DFT results

Q: What does RPBE//rev-vdW-DF2 give for decomposition of adsorbed SiF(CH₃)₃ to adsorbed SiF(CH₃)₂ and adsorbed CH₃ on the Ru(0001) surface (remark: the reactant is unbound in this method, so this means little)?
A: The activation barrier from the adsorbed reactant is 1.65 eV.

Task: estimate the RPBE//rev-vdW-DF2 result for the reaction MoH2(EtCp)2* → MoH2(cyclo[C(CH2CH2)CHCHCHCH])(EtCp)* + H* on Mo(110) (remark: it probably has a faster way to split).
Answer: activation barrier from the adsorbed reactant 1.02 eV and energy of the transition state relative to the gas-phase reactant -1.16 eV

Task: estimate the rev-vdW-DF2 result for the surface reaction CH₃CH_ads → CH₂CH_ads + H_ads on single-crystal Rh(111) (remark: this method missed its lab check).
Answer: activation barrier from the adsorbed reactant 0.53 eV